Calculated properties

Mg2BaLi2Si2 (R-3m), Cd atom occupying a Li lattice site (Cd_Li), 1-in-14 replacement | HSE06 | density of states within about 0.4 eV of the Fermi level: 0.117 states/eV per atom
Sn6Se4S (C2) | GGA-PBEsol | density of states within about 0.4 eV of the Fermi level: 0.335 states/eV per atom
Pd6SiSb2 (P31m), Bi substituting for Sb, 1 in 12 | HSE06 | density of states within about 0.4 eV of the Fermi level: 0.261 states/eV per atom
Co2Nb (Fd-3m), Sc atom occupying a Nb lattice site (Sc_Nb), 1-in-8 replacement | AM05 | density of states within about 0.4 eV of the Fermi level: 1.460 states/eV per atom | spin polarisation near the Fermi level: -4.27 %